Simulation summary

Formula  Space group  System  Functional  Remark  Energy difference ΔE with respect to the I4/mmm phase [meV atom⁻¹]
zinc-blende tin monotelluride  -  -  RPA@r²SCAN  -  335.3
Sn  Fm-3m  -  AM05  doubtful: the k-mesh, or the interpolation on it, may be too coarse  13.09
HfPd2Cu  P4/mmm, tetragonal  -  HSE06  doubtful: it includes the strain energy of another functional's geometry  49.26
GaSe  P63/mmc  -  RPA@r²SCAN  -  181.3
HgF  P63mc  -  HSE06+D3(BJ)  doubtful: it includes the strain energy of another functional's geometry  382.0
tin(II) selenide (SnSe)  P6_3/mmc, hexagonal  -  MACE-MPA-0 (machine-learned potential)  -  30.76
PuGa  P4/mmm  -  HSE06  not the ground state; doubtful: it includes the strain energy of another functional's geometry  142.0
calcium acetylide (CaC2)  P-1, triclinic  initial structure: P-1, variant 1  PBEsol+D3  doubtful: it includes the strain energy of another functional's geometry  -0.64
MgIrLi2  P4/mmm, tetragonal  -  RPA@r²SCAN  doubtful: it includes the strain energy of another functional's geometry  17.80
Mg2ZrCu  Cmcm, orthorhombic  -  TM  doubtful: it includes the strain energy of another functional's geometry  87.09
PdCu2Si  I-4m2, tetragonal  -  WC  doubtful: it includes the strain energy of another functional's geometry  -1.47
CaNi2Sb2  P4/nmm, tetragonal  -  WC  doubtful: it includes the strain energy of another functional's geometry  -33.44